Formula; Symmetry; Case; Theory; Remark; Result
Ti₁₂Zn₁₁CoN₄; R3̄m; -; r²SCAN; -; "a-axis lattice constant 7.997 Å; unit-cell edge length c 19.81 Å"
ZrAg₄; -; slab model of the (001) surface, approx. thickness: 14 Å, orientation: {110} (parent cubic basis), substitution: Cu for outermost Ag; HSE12+SOC; doubtful; electron work function 3.63 eV